Simulation summary

- insertion channel of the gas-phase SiH2 + NiCl2 reaction leading to Ni(SiH2Cl)Cl: PW6B95-D3(BJ) on a saddle from the learned potential OrbMol-v2 (remark: not checked against measurements; DFT didn't confirm this saddle) singlet transition-state energy without ZPE relative to the free reactants 49.0 kJ/mol
- gas-phase abstraction reaction of SiH3CH3 with OH to give SiH2CH3 and H2O: PBE0-D3(BJ) on a saddle from the learned potential OrbMol-v2 (remark: not checked against measurements; DFT didn't confirm this saddle) electronic energy of the doublet transition state relative to the separated reactants -12.3 kJ/mol
- exchange reaction IrF6(g) + SiH2Cl2(g) → IrClF5(g) + SiH2ClF(g): r2SCAN-D4 on a saddle from the learned potential OrbMol-v2 (remark: not checked against measurements; DFT didn't confirm this saddle; strong spin-orbit coupling is left out) transition-state electronic energy relative to the separated reactants (quartet path, step 1 of 2) 105.7 kJ/mol
- the gas-phase oxidative addition Ru(C6H6) + CH3CH2I → Ru(C2H5)(C6H6)I: ωB97M-V on a saddle from the learned potential OrbMol-v2 (remark: not checked against measurements; DFT didn't confirm this saddle; backside and radical paths weren't searched) singlet transition-state energy without ZPE relative to the free reactants -22.7 kJ/mol, transition-state electronic energy relative to the separated reactants (triplet path) -21.9 kJ/mol